DFT results

ZnCdHg2SeTe3 [Pmm2] by MS2 (remark: doubtful: it includes the strain energy of another functional's geometry) => ΔH_mix relative to Cd2Hg2SeTe3 (Pmm2) and Zn2Hg2SeTe3 (Pmm2) 7.808 meV per atom